Calculated properties

* wurtzite Al0.67Sc0.33N(0001) capacitor with short-circuited Pd(111) electrodes, 8-cation-layer monodomain film, zigzag-chain ordering of the minority cation, abrupt interfaces, face-centered cubic palladium strained to match: r²SCAN+rVV10 (remark: not checked against measurements) out-of-plane polarization Pz of the film's central structure, evaluated at zero field with the nonpolar layered hexagonal phase as the reference 104.5 μC/cm2, mid-film electric displacement 103.8 μC/cm2, out-of-plane strain at the film centre with respect to bulk constrained to the same in-plane lattice -0.2 %, bulk value of the average out-of-plane cation–anion polar shift 0.50 Å
* a shorted capacitor of wurtzite Al0.67Sc0.33N (0001) between Al(111) electrodes, 8 cation planes thick, ordered alloy with zigzag chains of the rarer cation, fcc Al strained to fit the film, abrupt single-domain model, with 1/3 O added for each outermost cation at its top interface, polarized away from the top interface: r²SCAN+rVV10 (remark: not checked against measurements; an electrode reconstructed) out-of-plane polarization Pz of the film's central structure, evaluated at zero field with the nonpolar layered hexagonal phase as the reference 100.1 μC/cm2, mid-film electric displacement 97.5 μC/cm2, out-of-plane strain at the film centre with respect to bulk constrained to the same in-plane lattice -0.6 %
* a shorted capacitor of wurtzite Al0.67Sc0.33N (0001) between Ti-ended TiN(111) electrodes, 12 cation planes thick, ordered alloy with zigzag chains of the rarer cation, rock-salt TiN strained to fit the film, abrupt single-domain model: r²SCAN+rVV10 (remark: not checked against measurements; the electrode is strained by up to 5.6%) out-of-plane polarization Pz of the film's central structure, evaluated at zero field with the nonpolar layered hexagonal phase as the reference 110.5 μC/cm2, mid-film electric displacement 112.5 μC/cm2, out-of-plane strain at the film centre with respect to bulk constrained to the same in-plane lattice 0.5 %
* metal-ferroelectric-metal stack of (001)-oriented P4mm BaTiO3 and Pt(001) electrodes at zero bias, 16 cation planes thick, ending in TiO2 below and BaO above, fcc Pt strained to fit the film, abrupt single-domain model, polarized toward the top interface: r²SCAN+rVV10 (remark: not checked against measurements) out-of-plane zero-field polarization of the structure at the film center 39.3 μC/cm2, mid-film electric displacement 40.3 μC/cm2, out-of-plane strain at the film centre with respect to bulk constrained to the same in-plane lattice 0.5 %, bulk value of the average out-of-plane cation–anion polar shift 0.14 Å
* tetragonal (P4mm) BaTiO3(001) sandwiched between RuO2-terminated SrRuO3(001) electrodes under short-circuit conditions, single-domain BaO-terminated slab, 13 cation layers thick, cubic perovskite SrRuO3 constrained to the slab's in-plane lattice, abrupt contacts: r²SCAN+rVV10 (remark: not checked against measurements) out-of-plane zero-field polarization of the structure at the film center 14.7 μC/cm2, out-of-plane strain at the film centre with respect to bulk constrained to the same in-plane lattice -1.3 %, bulk value of the average out-of-plane cation–anion polar shift 0.14 Å
* a shorted capacitor of wurtzite AlN (0001) between Ni-ended NiAl(001) electrodes, 8 cation planes thick, CsCl-type NiAl strained to fit the film, abrupt single-domain model: r²SCAN+rVV10 (remark: not checked against measurements; the electrode is strained by up to 6.0%) out-of-plane polarization Pz of the film's central structure, evaluated at zero field with the nonpolar layered hexagonal phase as the reference 133.6 μC/cm2, mid-film electric displacement 132.2 μC/cm2, out-of-plane strain at the film centre with respect to bulk constrained to the same in-plane lattice -0.1 %
* short-circuited Ta(001)/Hf0.5Zr0.5O2(001)/Ta(001) capacitor with the film in the ferroelectric Pca2_1 phase, tFE = 8 cation layers, cation-ordered, Ta (bcc) strained to the FE, abrupt interfaces, single domain, P referenced to Fm-3m fluorite: r²SCAN+rVV10 (remark: not checked against measurements) P⊥ (E = 0, mid-film structure, vs. cubic fluorite) 51.9 μC/cm2, mid-film electric displacement 51.0 μC/cm2, out-of-plane strain at the film centre with respect to bulk constrained to the same in-plane lattice 0.1 %, bulk value of the average out-of-plane cation–anion polar shift 0.29 Å
* orthorhombic (Pca2_1) HfO2(001) ferroelectric capacitor with Ti-terminated TiN(111) electrodes at zero bias, thickness: 8 cation planes, electrodes: TiN (B1) strained to the film, model: abrupt single-domain, P reference: cubic fluorite: r²SCAN+rVV10 (remark: not checked against measurements) P⊥ (E = 0, mid-film structure, vs. cubic fluorite) 55.3 μC/cm2, mid-film electric displacement 55.3 μC/cm2, out-of-plane strain at the film centre with respect to bulk constrained to the same in-plane lattice -0.1 %, bulk value of the average out-of-plane cation–anion polar shift 0.29 Å